At the transition-state theory on HSE06-D3(BJ)//r2SCAN+rVV10 level, the reaction O-H* + Hf(NMe2)4 → O-Hf(NMe2)3* + HNMe2 (Hf(NMe2)4 = tetrakis(dimethylamido)hafnium) at a full inhibitor layer of (dimethylamino)trimethylsilane (bound by SiMe3(NMe2) + H* → SiC3H9* + C2H7N; 3.4 per nm²) on a-InGaZnO$_4$ with a surface OH coverage of 6.9 per nm² (lateral cell area 1.16 nm², under 10 Pa of gas) (remark: not checked against measurements; a surface atom is drawn up, over an unknown barrier; an unconfirmed saddle; one patch of a glass that a learned potential made; the slab has a lower form; with estimated vibrations) shows an Arrhenius E$_a$ of the reaction from the adsorbed state at 250 °C of 2.63 eV, a log10 of the rate constant from the adsorbed state in s⁻¹ at 250 °C of -15.7, a log10 of the reverse rate constant in s⁻¹ at 250 °C of 3.8 and a log10 of the reaction probability per impingement at T = 250 °C of -29.4.